Computed values

Formula  Symmetry  System  Functional  Remark  Result
second intermediate in the aqueous cleavage of the Si-N bond of Si(OSiH3)3-NHSiH3 (a cluster model of silicon oxynitride) by water  -  3 further explicit waters, in pure water, associative path; at this point: adduct  B3LYP-D4/C-PCM  -  d(Si–N) for the bond to the leaving group 1.775 angstrom
gaseous PtO(OH)  -  name: hydroxooxoplatinum  binary-encounter-Bethe (BEB) theory on Hartree-Fock orbitals with an ωB97M-V threshold  not checked against measurements; its ionization threshold is unsure; Hartree-Fock's electronic state may differ from DFT's  total ionisation cross section σ_ion for 100 eV electrons 8.09 Å²; total ionisation cross section σ_ion for 200 eV electrons 6.96 Å²; total ionisation cross section σ_ion for 500 eV electrons 4.38 Å²; total ionisation cross section σ_ion for 1000 eV electrons 2.73 Å²
anatase-type TiO2 with 3 Sc on the Ti sublattice and 1 Sc in interstitial positions per 16 formula units  -  most favorable arrangement found, P1 symmetry, no external stress  HSE06 on r2SCAN+rVV10 geometries  not checked against measurements  computed band-gap energy 3.70 eV
monoclinic HfO2  P21/c  As on O's site, on the 4e site with 3 Hf + 1 O neighbours at a mean 2.19 Å  DD-RSH-CAM  -  nearest-neighbour distance d_NN of As (neighbour: Hf), charge -1 2.44 angstrom; magnitude of the As displacement from its lattice site for defect charge -1 0.96 angstrom
amorphous In-Ga-Zn-O (In:Ga:Zn = 1:3:6)  -  O atom (bonded to 2 Ga and 1 Zn; 3.97 Å from the defect) at interstitial H (charge +1; as a hydroxyl; nearest metals Zn at 2.4 Å, Zn at 2.5 Å, Zn at 2.6 Å, Zn at 2.8 Å and Zn at 2.9 Å)  r2SCAN  not checked against measurements; a learned potential made the glass; includes a lasting rearrangement of the glass; without the cell's charged background, about 0.2 eV higher per unit of positive charge; with the core hole its sign may differ  initial-state oxygen 1s core-electron binding energy minus its mean value in the film without defects 0.29 eV; defect-induced initial-state shift in the O 1s binding energy of the same atom -0.07 eV
thermal ALD of Ni2Si on Ni-terminated δ-Ni2Si(100) (axes b < a < c) from Ni(PF3)4, then SiH4, then H2  -  doses: 10 Pa for 2 s then 100 Pa for 10 s then 100 Pa for 10 s, with 5 s purges  a mean-field microkinetic model on rev-vdW-DF2 (worse than guessing on published processes)  this model missed its lab check; growth from the precursor alone may be false; saturation is unsure, as dense layers rebuild the surface; unlimited, CVD-like growth from an endless supply of gas, off the film's composition; not yet steady  net growth per cycle (GPC) of Ni at 100 °C 0.37 atoms/nm²; net growth per cycle (GPC) of Si at 100 °C 0.73 atoms/nm²
SiH4 on unpassivated, bare Ta(110)  -  coverage 0.81 per nm², reacted: split into SiH (on Ta) and 3 × H (on Ta), 3 Si-H bonds opened  r2SCAN+rVV10  this method missed its lab check  adsorption energy of the reacted state relative to the gas-phase molecule (negative if exothermic) -4.67 eV
amorphous In-Ga-Zn oxide (In:Ga:Zn = 4:2:3)  -  O atom (bonded to 2 In and 2 Zn at 1.95 to 2.52 Å), defect-free, quenched sample 4  LAK on r2SCAN geometries  such values missed their lab check; a learned potential made the glass  nuclear quadrupole coupling constant C_Q of ¹⁷O 2.36 MHz